Simulation summary

Q: What does ωB97X-D3(BJ) give for the product complex of the gas-phase ligand exchange MoO2I2 + Si2H6 → MoH(O)2I + SiH3SiH2I (singlet)?
A: The entropy change from the isolated reactants at 298 K and 1 bar is -149.4 J/(mol K) and the sum of Hirshfeld atomic charges Σq over the fragment from reactant 1 is -0.06 e.

Q: What does ωB97X-D3(BJ) give for an intermediate along the IrCl(CO)3 + SiH4 → Ir(SiH3)(CO)3 + HCl silylation pathway in the gas phase (singlet, with only the breaking Ir–Cl and forming Ir–Si bonds present among the reacting bonds)?
A: The entropy change from the isolated reactants at 298 K and 1 bar is -138.3 J/(mol K), the bond length d_Ir–H of the additional bond between the two reacting species is 1.61 Å, the Mayer bond order for the additional inter-reactant Ir-H bond is 0.77 and the sum of Hirshfeld atomic charges Σq over the fragment from reactant 1 is 0.11 e.

Task: estimate the ωB97X-D3(BJ) result for the gas-phase AlH(CH3)2 + AlCl3 ligand-exchange product complex before dissociation into AlH(CH3)Cl and Al(CH3)Cl2 (S = 0).
Answer: entropy change from the isolated reactants at 298 K and 1 bar -166.8 J/(mol K), Al–Al distance (additional bond between the reactants) 2.78 Å, Mayer BO of the additional intermolecular Al-Al bond between the reactants 0.20, bond length d_Al–Cl of the additional bond between the two reacting species 2.28 Å, Mayer bond order for the additional inter-reactant Al-Cl bond 0.65 and bond length d_H–Al of the additional bond between the two reacting species 1.71 Å

Task: estimate the ωB97X-D3(BJ) result for the reactant complex in the gas-phase reaction of Mo(CO)5 with HOSiH2OSiH2OH to give MoH(OSiH2OSiH2OH)(CO)5 (singlet; second reactant: a molecular model of a pair of neighbouring silanols; surface modeled: silica).
Answer: entropy change from the isolated reactants at 298 K and 1 bar -187.7 J/(mol K) and sum of Hirshfeld atomic charges Σq over the fragment from reactant 1 -0.13 e